Calculated properties

| crystal | case | theory | remark | energetically favoured defect charge q throughout the energy gap of single-layer WS₂ [e] |
|---|---|---|---|---|
| O vacancy near the interface of amorphous HfO₂ on one-layer WS₂ | 5.2 Å into the amorphous HfO2 from interface 1, at a site bonded to 4 Hf | r2SCAN+rVV10 | one site in one model; shallow levels aren't counted; includes a wider rearrangement of the stack; a lower structure may be missing | 2 |